DFT results

compound & symmetry & system & functional & remark & result \\
\hline
GaN(000-1) covered by GdB2 & - & - & r²SCAN with HSE06 band edges & this method failed its lab check; 4f levels left out & electron injection barrier -0.17 eV \\
1:2 ordered perovskite barium magnesium niobium oxide & - & Ba_Mg defect, under the most favorable growth conditions for the defect & r²SCAN with HSE06 band edges & - & formation energy in the 0 charge state with the Fermi level at the valence band maximum 2.98 eV \\
InGaAs2(001) covered by V5Si3 & - & - & r2SCAN & - & interface energy 1.25 J/m2 \\
zirconium(IV) oxide & P4_2/nmc, tetragonal & Re_Zr defect, under the most favorable growth conditions for the defect & r²SCAN with HSE06 band edges & - & formation energy in the +3 charge state with the Fermi level at the valence band maximum -6.96 eV; formation energy in the +2 charge state with the Fermi level at the valence band maximum -4.60 eV; formation energy in the +1 charge state with the Fermi level at the valence band maximum -1.76 eV; formation energy in the 0 charge state with the Fermi level at the valence band maximum 2.29 eV; formation energy in the -1 charge state with the Fermi level at the valence band maximum 6.82 eV \\